Task: estimate the DFT (r2SCAN) result for B diffusion along the coherent interface of Rh(111) with Ru(0001) (near-coincidence match 1:1, rotated through 0°, Ru layer strained in plane by -0.6% and -0.6%) (remark: this method missed its lab check; an idealized interface).
Answer: excess energy of B on a substitutional site over the most favorable B configuration there 1.28 eV and interstitial B energy relative to the most stable B site there 0.00 eV

Task: estimate the DFT (PBEsol) result for grain-boundary diffusion of B along the (20-21)[1-210] symmetric tilt boundary of hcp Ru (remark: the same calculation in r2SCAN missed its lab check).
Answer: excess energy of B on a substitutional site over the most favorable B configuration there 0.93 eV and interstitial B energy relative to the most stable B site there 0.00 eV